1. D019 Ti₃Al, (101̄0) surface plane, film thickness 14.8 Å: rVV10 work function 3.7 eV
2. CaY2HfAs4 in P2/m: vdW-DF2 DOS within ~0.4 eV of EF 0.155 states/eV per atom
3. Nb2Pt3S6Se4 in P3m1, neutral S vacancy (site 3 of 6), 45-atom cell, from the pure elements: vdW-DF3-opt2 (remark: doubtful: it includes the strain energy of another functional's geometry) formation energy E_f 2.0 eV
4. BaMg3 in P63/mmc, (0001) surface, 10.7 Å film: SCAN+rVV10 work function 3.2 eV
5. Ti4Fe2As3 in Amm2: PET-OMat-S (machine-learned potential) formation energy per atom -0.7 eV per atom
6. TaNi₂Te₃ in P2₁/m, 2D form, 2 ML: rVV10 work function 4.6 eV
7. ZnCd4S5 in I-4: r2SCAN meta-GGA calculated electronic band gap 1.7 eV
8. epsilon-TaN in P6̄2m: SCAN DOS within ~0.4 eV of EF 0.104 states/eV per atom
9. Sc5In4Ga in P4/mmm: r2SCAN meta-GGA V/N 22 Å³/atom
10. YAuO in P4/nmm, (100) surface plane, film thickness 3.8 Å: HSE06 hybrid DFT IP 5.9 eV
11. Y₄InS₂ in P2₁/m, neutral sulfur self-interstitial (Sᵢ), 28-atom host supercell, chemical potentials taken from the elemental phases: HSE06 hybrid DFT (remark: doubtful: it includes the strain energy of another functional's geometry) formation energy E_f -2.0 eV
12. BaMg₄Ge₃ in P4/mmm, neutral barium self-interstitial (Baᵢ), 32-atom host supercell: HISS DOS within ~0.4 eV of EF 0.135 states/eV per atom